Compound, Space group, Case, Functional, Remark, Highest phonon wavenumber at q = 0 (without LO–TO splitting) [cm⁻¹]
K₂O₅S₂, P2₁/m, -, DFT (PBEsol), without LO-TO splitting, 1149
GdNiAs (gadolinium nickel arsenide), P6₃/mmc, -, SevenNet-0 (machine-learned potential), without LO-TO splitting, 248
KAlS2, R-3m, -, DFT (PBEsol), without LO-TO splitting, 422
L10 IrNb, -, -1.5% uniaxial strain parallel to [100], DFT-LDA, without LO-TO splitting, 216
Ag5In, P-62m, -, AM05, without LO-TO splitting, 185
V₄Nb intermetallic, R-3m, -, DFT (PBEsol), without LO-TO splitting, 235
YRu2P2, I4/mmm, +1.12% shear strain between [100] and [001], r2SCAN meta-GGA, without LO-TO splitting, 415
PdAl₂ intermetallic, P-62m, -, optPBE-vdW, without LO-TO splitting, 336
MgZrP2, R-3m, -, DFT-LDA, without LO-TO splitting, 334
LuZr2NbO8, I-4, -, DFT (PBEsol), without LO-TO splitting, 771
Rb2Li2SrP2, R-3m, -, DFT (PBEsol), without LO-TO splitting, 357
CsLiS (cesium lithium sulfide), P6₃/mmc, -, PET-OMAD-S (machine-learned potential), without LO-TO splitting, 351
ScNbRuFe intermetallic, F-43m, -, DFT (PBEsol), without LO-TO splitting, 280
CsAgMgTe2, I-4m2, -, r2SCAN meta-GGA, without LO-TO splitting, 248
Al5As3Sb2, Imm2, +3% biaxial strain in the (001) plane, r2SCAN meta-GGA, without LO-TO splitting, 343
α-SSn, Pnma, -3% (001) biaxial strain, DFT (PBEsol), without LO-TO splitting, 283